Computed values

Sn2Pt3S5Se5 in P3m1
functional: rev-vdW-DF2
E_f: -0.41 eV/atom